We ran r2SCAN on Pt7Au (Fm-3m) and found that its calculated electronic band gap E_g with SOC included is 0.00 eV.